| compound | system | functional | remark | donor ionization energy (1+/0) [eV] | (1+/0) level relative to the valence band maximum [eV] |
|---|---|---|---|---|---|
| N on O's site in amorphous InGaZnO4 | at an O site originally bonded to Zn at 1.96 Å, In at 2.03 Å, In at 2.08 Å | r2SCAN meta-GGA | a learned potential made the glass; not checked against measurements, and a related check on crystals missed; a single hole may be bound too weakly; one site in one model; the holes would rather be in the valence band | 1.32 | -0.06 |